Calculated properties

| compound | space group | system | functional | result |
|---|---|---|---|---|
| Sb2Se3 | Pnma | two-dimensional (2D) nanosheet, 3-layer stack | PBE+D3(BJ) | average nearest-neighbour interatomic distance 2.681 Å; z_max − z_min of the atomic positions 17.07 Å; mean interlayer distance 5.916 Å |
| Bi4Te2Se (11-20) | R-3m | 6.6 Å slab | DFT (PBEsol) | average nearest-neighbour interatomic distance 2.950 Å; film thickness measured between the outermost atomic centers 4.558 Å; shortest interatomic contact 2.855 Å |